Computed values

Calculations on Li3Ga2AlS5O (Cm, No. 8) with PBEsol yield a mean interatomic distance between oxygen and its 6 nearest neighbouring atoms of 2.433 Å and a mean interatomic distance between sulfur and its 6 nearest neighbouring atoms of 2.488 Å.